{"formula": "bixbyite indium(III) oxide", "case": "substitutional chromium on the indium site (CrIn), charge +2, spin 1/2, on the In site with 6 O at a mean 2.19 Å, about C2 symmetry, nucleus: In with 6 O at 2.16 to 2.33 Å, 3.73 Å from the atom with the most spin, mean of 2 alike", "xc": "DFT-HSE06", "¹¹⁵In nuclear quadrupole coupling constant [MHz]": 181, "asymmetry parameter of the electric-field-gradient (EFG) tensor": 0.49, "Voronoi spin population of the atom [electrons]": 0.001, "l = 0 projected spin population in the atom's PAW sphere [electrons]": 0.001}